First-principles data

r2SCAN + SOC predicts that Pd6PtCu2 (P42/mnm) has an orbital moment μ$_L$ of Pt for spins parallel to the c axis of 0.169 μB, an orbital moment μ$_L$ of Cu for spins parallel to the c axis of 0.000 μB, an orbital magnetic moment of platinum with spins along [110] of 0.161 μB and an orbital magnetic moment of copper with spins along [110] of 0.002 μB.

r2SCAN + SOC gives MnPd3Cu4 (I4/mmm) a magnetocrystalline anisotropy K of -0.033 MJ/m³ and an E$_{MCA}$ of -0.022 meV per magnetic atom.

r2SCAN+U gives Mg$_2$ScMoO$_6$ (#1) a Mg RMS displacement per axis at 298 K of 0.074 Å, a Sc RMS displacement per axis at 298 K of 0.064 Å, a Mo RMS displacement per axis at 298 K of 0.056 Å and an O RMS displacement per axis at 298 K of 0.074 Å.

r2SCAN with HSE06 band edges predicts that manganese replacing scandium (Mn$_\text{Sc}$) in SrSc$_2$S$_4$ (#62) (growth environment most conducive to this defect, lattice site 4c (0.08, 0.25, 0.9)) has an E$_{form}$ at the VBM (q = +1) of -0.21 eV and an E$_{form}$ at the VBM (q = 0) of 0.54 eV.

r2SCAN + SOC gives B19 VPt (#51) an orbital moment μ$_L$ of V for b-axis magnetisation of -0.013 μB.

r²SCAN gives RhPt$_3$Sb$_4$ (#10) a width of the photon-energy range with hyperbolic dispersion of 0.00 eV.

r2SCAN + SOC predicts that free holes in CaBi$_2$Te$_4$ (#166) (remark: The undoped crystal's own electrons and holes change the coefficient by 10 μV/K or more up to 10¹⁸ per cm³ at 300 K, up to 10¹⁹ at 600 K and up to 10²⁰ at 900 K, and the second set's often at heavier doping and lower temperature too. Those values, of which some even have their sign reversed, hang on the gap, and on giving electrons and holes the same relaxation time. r2SCAN usually makes a gap too narrow. HSE06 gives these bands a gap of 0.16 eV) has a thermoelectric power (TEP) at 900 K with doping of 1e+19 per cubic centimetre of 0 μV/K.

r2SCAN+rVV10 with HSE06 band edges gives hexagonal HfB$_2$(0001) on a trigonal SrMg$_2$Bi$_2$(0001) substrate (remark: this method failed a lab check: a barrier's change between two metals on one substrate) a φ$_{Bp}$ of 0.68 eV.